[LDA] PbWO4 (space group #15), neutral W vacancy, 24-atom cell, from the pure elements (remark: doubtful): defect formation energy = 13.65 eV
[AM05] La2PtZnGe2 (space group #187), neutral La vacancy, 24-atom cell: average DOS within approximately ±0.4 eV of the Fermi level = 0.617 states/eV per atom